{"compound": "H-decorated Al_In defect in the near-interface region of a-Al2O3 on bixbyite In2O3(001)", "system": "6.6 Å inside the bixbyite In2O3 layer, measured from interface 1", "method": "HSE06 hybrid DFT", "remark": "one site in one model; a metastable level; involves a charge at which the stack's own anions bond to each other; its depth differs with its charge; this method missed its lab check", "+3/+2 transition level above the VBM of bixbyite In2O3 [eV]": 1.39}